Simulation summary

TiF4 adsorbed on bare Cu(111), coverage 1.14 per nm², intact
functional: vdW-DF2
remark: the same calculation in r2SCAN+rVV10 missed its lab check
binding energy to the surface (negative if bound): -0.24 eV

CH₂ adsorbed on Ru(0001) bearing a monolayer H overlayer in fcc hollows, coverage 0.99 per nm², intact
functional: rev-vdW-DF2
remark: not checked against measurements; a bond of the surface opens
binding energy to the surface (negative if bound): -4.05 eV

C₂H₄/fluorinated rutile-TiO₂(110) (F_t 5.2 nm⁻², F_br 5.2 nm⁻²), coverage 0.87 per nm², intact
functional: RPBE-D3//r2SCAN+rVV10
remark: not checked against measurements; depends on the slab's thickness; the surface is metastable, as it has a lower form
binding energy to the surface (negative if bound): -0.24 eV

tBuCOOH adsorbed on amorphous SiO2 with 4.1 Si-CH3 per nm², coverage 0.69 per nm², intact
functional: HSE06-D3//r2SCAN+rVV10
remark: not checked against measurements; one small patch, and a learned potential made the glass; at best metastable, as a reacted form is lower in r2SCAN+rVV10
binding energy to the surface (negative if bound): -0.62 eV